Simulation summary

Boltzmann equation in r²SCAN+U, with Mn's mass set to 12 gives Mn2CrSbO6 (R3) (temperature: 300, mass of: Mn, mass: 12.0) (remark: without scattering by spins) a lattice thermal conductivity along the b axis at 300 K (BTE, r2SCAN+U) with the atomic mass of one element modified of 14.68 W/(m K) and a κ_ph ∥ c (300 K, phonon BTE, r2SCAN+U, mass of one atomic species changed) of 9.05 W/(m K).